Simulation summary

formula	symmetry	expt.	functional	result
orthorhombic Mo2RhAg	Pmmm, #47	-	DFT-r2SCAN	theoretical density 10.96 g/cm3; average nearest-neighbor distance ⟨dNN⟩ 2.635 angstrom; cell length a 2.718 angstrom; lattice parameter b 4.119 angstrom; c-axis length 5.450 angstrom; mean bond length between the Ag site and its 12 nearest neighbours 2.815 angstrom
monoclinic CuGaSeS	Cc, #9	-	DFT-r2SCAN	theoretical density 5.034 g/cm3; average nearest-neighbor distance ⟨dNN⟩ 2.318 angstrom; cell length a 7.728 angstrom; lattice parameter b 7.729 angstrom; c-axis length 6.615 angstrom; conventional unit cell angle β 125.3 deg
ZrTaC2	P4mm	-	DFT-r2SCAN	theoretical density 10.25 g/cm3; average nearest-neighbor distance ⟨dNN⟩ 2.245 angstrom; cell length a 3.240 angstrom; c-axis length 13.72 angstrom; mean bond length between the Zr site and its 6 nearest neighbours 2.306 angstrom
orthorhombic In2Ga3AsP4	Imm2, #44	-	DFT-r2SCAN	theoretical density 4.635 g/cm3; average nearest-neighbor distance ⟨dNN⟩ 2.424 angstrom; cell length a 3.996 angstrom; lattice parameter b 4.007 angstrom; c-axis length 28.54 angstrom; mean bond length between the P site and its 4 nearest neighbours 2.445 angstrom
tetragonal MoAl3	P4/mmm, #123	-	DFT-r2SCAN	theoretical density 4.729 g/cm3; average nearest-neighbor distance ⟨dNN⟩ 2.743 angstrom; cell length a 2.743 angstrom; c-axis length 8.257 angstrom; mean bond length between the Mo site and its 12 nearest neighbours 2.783 angstrom
orthorhombic magnesium indate (MgIn2O4)	Cmcm, #63	-	DFT-r2SCAN	theoretical density 6.473 g/cm3; average nearest-neighbor distance ⟨dNN⟩ 2.133 angstrom; cell length a 3.072 angstrom; lattice parameter b 10.32 angstrom; c-axis length 10.29 angstrom; mean bond length between the In site and its 6 nearest neighbours 2.183 angstrom
orthorhombic CaSn4S5	Immm, #71	-	DFT-HSE06	theoretical density 4.585 g/cm3; average nearest-neighbor distance ⟨dNN⟩ 2.876 angstrom; cell length a 4.101 angstrom; lattice parameter b 5.798 angstrom; c-axis length 20.57 angstrom; mean nearest-neighbour (NN) distance of tin for a coordination number of 6 2.911 angstrom
monoclinic YAgTe2	C2/m, #12	YAgTe2 (trigonal, CuScS2 type, P3m1): density 6.6 g/cm³ (X-ray)	DFT-r2SCAN	theoretical density 6.493 g/cm3; average nearest-neighbor distance ⟨dNN⟩ 3.055 angstrom; cell length a 7.545 angstrom; lattice parameter b 4.357 angstrom; c-axis length 7.032 angstrom; conventional unit cell angle β 90.07 deg